First-principles data

Within LDA (VWN), the Zr-Ta-Nb-Ru compound Zr₂Ta₂NbRu in C2/m is found to have an electronic DOS in a window of about ±0.2 eV centered on the Fermi energy of 0.823 states/eV per atom.
Within AM05, L12 TiIr3 in Pm-3m (at 2 GPa) is found to have an electronic DOS in a window of about ±0.2 eV centered on the Fermi energy of 0.687 states/eV per atom and an average v_F of 4.819 10⁵ m/s.
BaNiO3-type barium titanium selenide (+2% uniaxial deformation along [0001], cell otherwise fixed) was studied in DFT-r2SCAN (remark: doubtful), where its electronic DOS in a window of about ±0.2 eV centered on the Fermi energy equals 0.221 states/eV per atom.
Within r²SCAN-L, the Pd-In-Sn compound Pd₃InSn₂ in P6/mmm is found to have an electronic DOS in a window of about ±0.2 eV centered on the Fermi energy of 0.287 states/eV per atom.
AgAu₂Sb (silver gold antimonide) in Pmmm was studied in DFT-PBEsol, where its electronic DOS in a window of about ±0.2 eV centered on the Fermi energy equals 0.355 states/eV per atom.
Within DFT-r2SCAN, ordered Hf₀.₇₅Ti₀.₂₅P in P3m1 is found to have an electronic DOS in a window of about ±0.2 eV centered on the Fermi energy of 0.291 states/eV per atom.
metallic rhodium in Fm3̄m (+2.4% uniaxial deformation along [111], cell otherwise fixed) was studied in DFT-HSE06, where its electronic DOS in a window of about ±0.2 eV centered on the Fermi energy equals 0.907 states/eV per atom, its average v_F equals 7.826 10⁵ m/s, its elastic strain energy equals 12.51 meV atom⁻¹ and its σ_uniaxial (tensile > 0) equals 12.01 GPa.
the Au-Cd-Ga compound AuCd₅Ga₄ in R3̄m (keeping the AuZn₅Ga₄ lattice) was studied in DFT-r2SCAN, where its electronic DOS in a window of about ±0.2 eV centered on the Fermi energy equals 0.285 states/eV per atom.
the Mg-Pd-Au compound MgPdAu₆ in I4/mmm was studied in DFT-r2SCAN, where its electronic DOS in a window of about ±0.2 eV centered on the Fermi energy equals 0.290 states/eV per atom.
Within DFT-HSE06, Gd2Pd6In in P-3m1 (remark: doubtful) is found to have an electronic DOS in a window of about ±0.2 eV centered on the Fermi energy of 0.277 states/eV per atom.
VSnSe3Te in Cm (on the lattice of VPtSe3Te) was studied in rev-vdW-DF2, where its electronic DOS in a window of about ±0.2 eV centered on the Fermi energy equals 0.721 states/eV per atom, its electron spin polarization in an energy window around E_F equals 46.46 % and its maximum local spin moment equals 1.194 Bohr magnetons.
Within r²SCAN+SOC, the Au-Pb compound Au₂Pb₅ in R3̄m (external pressure of 1.5 GPa) is found to have an electronic DOS in a window of about ±0.2 eV centered on the Fermi energy of 0.478 states/eV per atom.
ZrNbSi2Sb2 in P4mm was studied in DFT-HSE06, where its electronic DOS in a window of about ±0.2 eV centered on the Fermi energy equals 0.206 states/eV per atom.
the La-Lu-Cu-Ni compound LaLuCu₂Ni₂ in P3̄m1 was studied in DFT-r2SCAN, where its electronic DOS in a window of about ±0.2 eV centered on the Fermi energy equals 0.588 states/eV per atom.
Within DFT-r2SCAN, the W-Au compound WAu₇ in I4/mmm is found to have an electronic DOS in a window of about ±0.2 eV centered on the Fermi energy of 0.541 states/eV per atom.
the Ni-Ag-Al compound Ni₄AgAl₅ in P4/mmm was studied in SCAN (remark: doubtful), where its electronic DOS in a window of about ±0.2 eV centered on the Fermi energy equals 0.353 states/eV per atom.
Within DFT-r2SCAN, UNi₂P₂ (uranium nickel phosphide) in P4/nmm is found to have an electronic DOS in a window of about ±0.2 eV centered on the Fermi energy of 0.605 states/eV per atom, an electron spin polarization in an energy window around E_F of 38.01 % and a maximum local spin moment of 2.077 Bohr magnetons.
the Zr-Ir-Ru compound Zr₂IrRu₃ in R3̄m was studied in vdW-DF-C09, where its electronic DOS in a window of about ±0.2 eV centered on the Fermi energy equals 1.125 states/eV per atom.
Cr₅Ge (chromium germanide) in Cmmm (keeping the Cr₅Si lattice) was studied in DFT-PBEsol, where its electronic DOS in a window of about ±0.2 eV centered on the Fermi energy equals 0.482 states/eV per atom.
LaOs2Hg2C in P4/mmm (on the lattice of LaOs2Zn2C) was studied in DFT-r2SCAN, where its electronic DOS in a window of about ±0.2 eV centered on the Fermi energy equals 0.461 states/eV per atom.
Within DFT (LDA), ordered SrSn₀.₇₅Si₀.₂₅ in Pmm2 is found to have an electronic DOS in a window of about ±0.2 eV centered on the Fermi energy of 0.428 states/eV per atom.
CuO in Cmce (+0.75% shear strain between [010] and [100]) was studied in DFT (LDA), where its electronic DOS in a window of about ±0.2 eV centered on the Fermi energy equals 0.830 states/eV per atom.
ordered Sr₂.₅Ca₀.₅Cd₂ in P4/mmm (under biaxial strain of +1% in the (001) plane) was studied in DFT (LDA), where its electronic DOS in a window of about ±0.2 eV centered on the Fermi energy equals 0.770 states/eV per atom.
Within r²SCAN+SOC, Ba₂IrO₄ (barium iridium oxide) in I4/mmm (under biaxial strain of -1% in the (001) plane) is found to have an electronic DOS in a window of about ±0.2 eV centered on the Fermi energy of 0.419 states/eV per atom, an elastic strain energy of 2.899 meV atom⁻¹ and an average in-plane stress (tensile positive) of -3.144 GPa.